Computed values

Compound  Space group  Case  Theory  Remark  Ballistic conductance ratio G/G_clean (same crystallographic direction)
tetragonal TaP  No. 109  freestanding 0.57 nm (001) film, asymmetric slab of 4 atomic layers, ordered N adlayer (9 atoms/nm²) on the Ta-terminated top surface, 300 K, transport along the lower-conductivity in-plane <100> direction  PBEsol on rescaled r2SCAN geometries  not checked against measurements; for the clean film: functionals differ widely on its moments  0.953